Simulation summary

[revPBE+D3(BJ)] Cs2O6IBr (No. 8): shear modulus (Hill average) = 12.13 GPa, Young's modulus (Hill average) = 30.41 GPa, Poisson's ratio (Hill average) = 0.253, longitudinal speed of sound in a polycrystal = 2.824 km/s, transverse speed of sound in a polycrystal = 1.623 km/s
[Stillinger-Weber (force field)] Zn5HgS6 (No. 156): elastic constant C44 = 20.67 GPa, Poisson's ratio (Hill average) = 0.367, longitudinal speed of sound in a polycrystal = 4.729 km/s, transverse speed of sound in a polycrystal = 2.167 km/s, elastic Debye temperature = 265.1 K
[RPBE] ZrO2 (P42/nmc), -1.5% biaxial strain in the (100) plane: calculated band gap = 4.01 eV [lab value: unstrained ZrO2 (tetragonal, P42/nmc): band gap = 5.8 eV]
[PBE] In4Ga3P2As5 (No. 160), -2.4% (0001) biaxial strain: calculated band gap = 0.00 eV